## HgZn3SeTe3 in Pmm2, orthorhombic
LDA results
average electron effective mass: 0.05 m_0